Simulation summary

a-Si₃N₄ with 4.3 NH₂/nm² and 4.3 NH/nm², HfCl4 adsorbed on a full inhibitor layer of benzoic acid (bound by PhCOOH + NH2* → C7H5O2* + NH3; 4.3 per nm²), less one molecule per cell,, in-plane cell area 1.16 nm²; HSE06-D3(BJ)//r2SCAN+rVV10 (remark: not checked against measurements; one patch of a glass that a learned potential made; the slab has a lower form); molecular adsorption energy (negative if bound): -0.76 eV
polar orthorhombic (Pca21) HfO2 with Nb on 6.25% of the cation sites and N on 3.12% of the anion sites, stress-free, one quasi-random Hf30Nb2O62N2 cell; HSE06 (remark: not checked against measurements); a-axis lattice constant: 5.247 angstrom; unit-cell parameter b: 5.024 angstrom; c-axis lattice constant: 5.058 angstrom
β-gallium oxide, niobium-on-gallium substitution, Ga_oct site, charge state +2, n_def = 1 × 10²⁰ cm⁻³, scattering by free carriers not included, isotropic average; PBEsol (partly with r2SCAN force constants) + T-matrix and Boltzmann transport (remark: the same calculation in r2SCAN missed its lab check on dopants that give free carriers; the defect's scattering is probably a little low); 200 K lattice thermal conductivity: 20.5 W m-1 K-1; 400 K lattice thermal conductivity: 10.4 W m-1 K-1; 600 K lattice thermal conductivity: 7.06 W m-1 K-1
cubic molybdenum [Im3̄m, No. 229], N adatom on the (110) surface, unreconstructed vicinal (5 4 1̄) surface, steps along [11̄1], terrace width 11.5 Å, one N per 8.1 Å of step length, N at a step site coordinated to 2 terrace and 1 step-foot Mo atoms; PBEsol (remark: not checked against measurements; on a coarse k-mesh; may be a saddle); energy above the most favorable binding site at the step: 0.27 eV